Simulation summary

r2SCAN meta-GGA predicts that intermetallic Ti₃Ni₂Ga [Fd-3m] has a Fermi velocity vF of 1.46 10⁵ m/s.

r2SCAN meta-GGA gives intermetallic PaOs₂ [Fd-3m] a Fermi velocity vF of 2.24 10⁵ m/s.